Computed values

α-cristobalite SiO2(101) with 4.9 single silanols per nm², then modified (added HCl: 4.9 per nm²), recoil ejection of HCl from the surface, kick along the outward normal to the group HCl as a whole, which has no covalent bonds to the surface and whose H lies 0.34 Å below the highest atom, 1.63 nm² cell at 0 K by r²SCAN molecular dynamics (remark: not checked against measurements) -> estimated kinetic energy of outward center-of-mass motion of escaped HCl for a recoil of 0.6858 eV 0.05 eV, estimated kinetic energy of outward center-of-mass motion of escaped HCl for a recoil of 1.143 eV 0.59 eV